PBEsol on r²SCAN+rVV10 geometries run on a free-standing (100) film of 8 cation layers cut from anatase (I41/amd) TiO2, 2×1 cell, with 2 NH3 taken up on each face per 72 Å² cell (remark: not checked against measurements; these methods wrongly put other TiO2 phases below rutile) finished: energy relative to bulk rutile (P42/mnm) and isolated NH₃ at 0 K = 40.5 meV per cation, bulk transformation energy from rutile (P42/mnm) to the polymorph from which the slab was cut = -63.4 meV per cation